r²SCAN+rVV10 run on orthorhombic phosphorus in Cmce, No. 64, black-phosphorus-type structure, axes a < c < b, in shear on (010) along [101], other stresses relaxed finished: gap between the layers (at 14% shear strain) = 3.286 Å, gap between the layers (at 15.8% shear strain) = 3.305 Å, gap between the layers (at 17.5% shear strain) = 3.323 Å